Simulation summary

- NaHF2 [I4/mcm]: r2SCAN B/G 1.77, compressional wave velocity 5.41 km s⁻¹, S-wave velocity V_S 3.07 km s⁻¹, average sound velocity 3.41 km s⁻¹, characteristic Debye temperature Θ 479 K, minimal lattice thermal conductivity (k_min) 1.4 W m-1 K-1
- Zr2Mn3Ni [R-3m]: r2SCAN interband ε_2 averaged over 800–2500 nm 39